DFT results

| Compound | Space group | Case | Theory | Calculated bandgap energy [eV] |
|---|---|---|---|---|
| VClBr3 | Pmn21 | at 1 GPa | rVV10 | 0.00 |
| HfWZr2C4 | Pmmm | at the lattice parameters of HfWTi2C4 | hybrid DFT (HSE06) | 0.00 |
| InCu | P6_3/mmc | - | hybrid DFT (HSE06) | 0.00 |
| Zn4SSe3 | Cm | (001) plane strained biaxially by -1.5%, remaining dimensions unchanged | hybrid DFT (HSE06) | 2.67 |